{"compound": "Ti3Mg2", "space_group": "R-3m", "system": "-1.6% biaxial strain in the (0001) plane", "method": "PBEsol+DMFT", "calculated energy band gap [eV]": 0.0}
{"compound": "GaPt2Ag4Si", "space_group": "P-6m2, hexagonal", "system": "using the Mg4Pt2GaSi cell parameters", "method": "r²SCAN", "ρ_ab (phonon-limited, 300 K) [μΩ cm]": 23.27, "c-axis electron-phonon resistivity at 300 K [μΩ cm]": 66.45, "dimensionless electron–phonon coupling λ_el-ph": 1.050, "mean free path of electrons at 300 K [nm]": 3.840}
{"compound": "W3Fe5", "space_group": "R32, rhombohedral", "method": "r²SCAN", "remark": "without LO-TO splitting", "maximum zone-center phonon frequency (no LO-TO splitting) [cm⁻¹]": 310}
{"compound": "YCaS2", "space_group": "R-3m, rhombohedral", "method": "r²SCAN", "electron-phonon resistivity at 300 K [μΩ cm]": 22}
{"compound": "Cu2BeSiTe4", "space_group": "I-42m, tetragonal", "method": "PET-OMAD-S (machine-learned potential)", "lowest zone-centre optic mode frequency (negative when imaginary) [cm⁻¹]": 68.77}
{"compound": "Sc4Se3SCl4", "space_group": "Fmm2", "system": "+2% biaxial strain in the (001) plane", "method": "SevenNet-l3i5+D3(BJ) (machine-learned potential)", "ΔE vs. the undeformed cell [meV/atom]": 6.716, "mean in-plane stress σ_∥ (positive = tensile) [GPa]": 2.193}
{"compound": "CuPt", "space_group": "P4/nmm, tetragonal", "method": "r2SCAN+SOC", "heat of formation [eV/atom]": -0.1}
{"compound": "In2Al3As3P2", "space_group": "R3m", "system": "-0.5% biaxial strain in the (0001) plane", "method": "r²SCAN", "out-of-plane strain ε_⊥ for the (0001) orientation [%]": 0.265}
{"compound": "GaBiS3", "space_group": "P21/m, monoclinic", "method": "MACE-MPA-0 (machine-learned potential)", "compression modulus [GPa]": 22}
{"compound": "YLiTe2", "space_group": "P3m1, trigonal", "method": "PET-MAD-S 1.6 (machine-learned potential)", "c44 [GPa]": 4.89, "Voigt-Reuss-Hill Poisson ratio ν_VRH": 0.321}
{"compound": "Ga3AsBi2", "space_group": "I-4m2, tetragonal", "method": "r²SCAN", "density of states N(E) averaged over approximately E_F ± 0.2 eV [states/eV per atom]": 0.037}
{"compound": "ordered Mg0.5Cd0.25Zn0.25Se0.5S0.5", "space_group": "C2, monoclinic", "method": "DSH", "calculated minimum direct band gap [eV]": 3.685}
{"compound": "HgAuCuSiSe4", "space_group": "I-4, tetragonal", "method": "GGA-PBEsol", "remark": "doubtful: the cell and its end members may not have kept one structure", "enthalpy of mixing ΔH_mix from the I-42m end members Cu2HgSiSe4 and Au2HgSiSe4 [meV/atom]": -1.120}
{"compound": "Al2ZrSr3O9", "space_group": "P-3m1, trigonal", "method": "optB88-vdW", "volume per atom [Å³/atom]": 12}
{"compound": "InBiSb2Te6", "space_group": "Cm, monoclinic", "method": "r2SCAN+D3(BJ)", "volume per atom [Å³/atom]": 33}
{"compound": "TiCdBaSe4", "space_group": "P4/nbm, tetragonal", "method": "HSE", "calculated energy band gap [eV]": 2.6}